| Crystal | Space group | Case | Functional | Remark | Result |
|---|---|---|---|---|---|
| TiNbZn4 | No. 216 | neutral titanium on the niobium site (Ti_Nb), 24 atoms per supercell, pure elements as reference | MS2 | doubtful: it includes the strain energy of another functional's geometry | formation energy -0.2 eV |
| TbHg | No. 221 | - | SCAN+rVV10 | - | net magnetic moment 3.3 μB/atom |